1. tetragonal CeO4V (I4_1/amd), at 300 kelvin: r2SCAN+U median heat-carrier MFP 35 nm, median group velocity of heat-carrying phonons 3.3 km/s, κ-weighted median phonon relaxation time 10 ps
2. γ0-Li2O4SiZn, at 300 kelvin: r2SCAN meta-GGA median heat-carrier MFP 93 nm, median group velocity of heat-carrying phonons 3.5 km/s, κ-weighted median phonon relaxation time 24 ps